tetragonal Co₂YSi₂ (space group I4/mmm), reaction: uptake_N2 / the RPA on a reaction (on r2SCAN's orbitals) / exothermicity of N₂ uptake (RPA) 3.71 eV per molecule